Task: estimate the WC result for Mn2SSe (P3m1) (remark: not the ground state).
Answer: computed electronic band gap 0.00 eV